{"formula": "ordered Sr2.5Ca0.5AlO4F", "sg": "Fmm2", "case": "Ho(Ca), in the growth that favours it most", "xc": "r²SCAN with HSE06 band edges", "remark": "further charges may be stable", "formation energy with the Fermi level at midgap [eV]": -0.32}
{"formula": "orthorhombic MoO3", "case": "F(O), site 4c at 0.09 0.25 0.52", "xc": "DD-RSH-CAM", "remark": "further charges may be stable", "emission bandwidth at 300 K for hole capture by a center of charge 0 [eV]": 0.62}